First-principles data

| compound | space group | theory | remark | result |
|---|---|---|---|---|
| P-6m2 WC(10-10)/Pnma GeSe(100) stack, lattice match 2 | - | r2SCAN+rVV10 with HSE06 band edges | this method failed a lab check: a barrier's change between two metals on one substrate | Φ_Bn 0.935 eV; Φ_Bp 0.397 eV |
| GaW on amorphous HfO2 | - | r2SCAN | a learned potential made the glass; this method failed a lab check: effective work function on HfO₂ | effective work function 4.06 eV |
| P63mc MgTe(11-20) on I-42d CuInSe2(101) | - | r2SCAN+rVV10 | - | interface separation energy 0.500 J m-2; minimum interfacial distance 2.55 angstrom; interfacial dipole shift -0.105 eV |
| R-3m Ba3P2O8(0001) on P4mm BaTiO3(100) | - | r2SCAN+rVV10 | - | interface separation energy 0.723 J m-2; minimum interfacial distance 2.09 angstrom; interfacial dipole shift -2.94 eV |
| I41/amd Sn(110) on I4/m Ti4O5(100), lattice match 3 | - | r2SCAN+rVV10 | - | interface separation energy 1.63 J m-2; minimum interfacial distance 2.74 angstrom; contact potential difference Φ(Sn) − Φ(Ti4O5) 1.47 eV |
| GaAs0.125P0.625Sb0.25–GaAs heterointerface grown on GaAs(110) | - | HSE06 + SOC | - | conduction band offset (GaAs relative to GaAs0.125P0.625Sb0.25) -0.336 eV; valence band offset (GaAs0.125P0.625Sb0.25 relative to GaAs) 0.0920 eV; computed E_g(GaAs0.125P0.625Sb0.25) 1.55 eV; computed E_g(GaAs) 1.30 eV |
| R-3 BiI3(0001) on Cmcm Ta3N5(001) | - | r2SCAN+rVV10 | - | interface separation energy 0.435 J m-2; minimum interfacial distance 3.07 angstrom; interfacial dipole shift -0.576 eV |
| TiSi/InGaP2(001) Schottky junction | - | r2SCAN | - | interfacial energy 0.323 J m-2 |
| P-3m1 SnS2(0001) on P63mc ZnO(0001)B, fit 2 | - | r2SCAN+rVV10 | - | interface separation energy 0.635 J m-2; minimum interfacial distance 2.27 angstrom |
| tetragonal Ti2B | No. 140 | r2SCAN | - | mass per unit volume 4.67 g/cm³; energy relative to competing phases 167 meV atom⁻¹; E_coh per atom 5.61 eV per atom; electronic density of states at the Fermi level N(E_F) 0.91 per eV per atom |
| vertical WS2/Bi2Se3 heterostructure of monolayers | - | r2SCAN+rVV10 with HSE06 band edges | - | conduction band offset (WS2 relative to Bi2Se3) 1.56 eV |
| F-43m InP(111)B on R-3m Bi2Te2Se(0001) | - | r2SCAN+rVV10 | - | interface separation energy 0.370 J m-2; minimum interfacial distance 3.26 angstrom; interfacial dipole shift 0.319 eV |
| film of P-1 CaGe2O5(010) on P4/nmm BiOF(001) | - | r2SCAN+rVV10 with HSE06 band edges | - | valence band offset (CaGe2O5 relative to BiOF) -0.814 eV; conduction band offset (CaGe2O5 relative to BiOF) -0.347 eV |
| hexagonal Mn3Ge | No. 194 | r2SCAN | - | epitaxial strain on silicon (111) at the optimal symmetry-conserving lattice match 16.9 %; MCIA on the silicon (111) substrate for mismatch up to 2% 167 Å²; epitaxial strain on Si(111) (best simple symmetry-preserving lattice match) 24.6 %; ε_misfit on Si(111) (best simple lattice match) 12.7 % |
| P-3m1 Rb2PtC2(10-10) on Fm-3m LiBr(100) | - | r2SCAN+rVV10 | - | interface separation energy 0.309 J m-2; minimum interfacial distance 2.55 angstrom; interfacial dipole shift -2.71 eV |
| CdSe–ZnMgTe (Zn fraction 0.5625) heterointerface grown on ZnTe(001) | - | HSE06 + SOC | - | conduction band offset (Zn0.5625Mg0.4375Te relative to CdSe) 1.52 eV; valence band offset (CdSe relative to Zn0.5625Mg0.4375Te) -0.560 eV; computed E_g(CdSe) 1.38 eV; computed E_g(Zn0.5625Mg0.4375Te) 2.35 eV |
| film of R-3m KPrS2(10-14) on Fd-3m Si(110), lattice match 2 | - | r2SCAN+rVV10 with HSE06 band edges | 4f levels left out | valence band offset (KPrS2 relative to Si) -1.89 eV; conduction band offset (KPrS2 relative to Si) 0.0696 eV |
| I4/mmm Ba2ZrS4(001) on P-4m2 AlInAs2(100) [zincblende (110)], lattice match 2 | - | r2SCAN+rVV10 | - | interface separation energy 0.572 J m-2; minimum interfacial distance 2.23 angstrom; interfacial dipole shift -1.75 eV |
| hexagonal GaTi3N2 | No. 194 | r2SCAN | the crystal is unstable | energy liberated by reaction with solid Al 0.30 eV per Al atom |
| P-6m2 WN(0001)/F-43m InAs(111)A stack | - | r2SCAN+rVV10 with HSE06 band edges | this method failed a lab check: a barrier's change between two metals on one substrate | Φ_Bn -0.131 eV; Φ_Bp 0.422 eV |
| vertical InOBr/InSe heterostructure of monolayers | - | r2SCAN+rVV10 with HSE06 band edges | this method failed a lab check: barrier for holes | valence band offset (InSe relative to InOBr) 1.48 eV |
| tetragonal Ba2TaO4 | No. 139 | r2SCAN | - | mass per unit volume 7.69 g/cm³; energy relative to competing phases 36 meV atom⁻¹; E_coh per atom 6.37 eV per atom; electronic density of states at the Fermi level N(E_F) 0.29 per eV per atom |
| W(110) on HfO2(110) (polar orthorhombic hafnia structure) | - | r2SCAN+rVV10 | this method failed a lab check: a work of adhesion's change between two substrates | work of interfacial separation per unit area 2.00 J m-2; adhesion energy W_ad (capped at twice the metal's surface energy) 2.00 J m-2; Young's contact angle 119 deg |
| Fddd TiGe2(010)/P-3m1 CaI2(0001) stack | - | r2SCAN+rVV10 with HSE06 band edges | this method failed a lab check: a barrier's change between two metals on one substrate | Φ_Bn 1.74 eV; Φ_Bp 2.54 eV |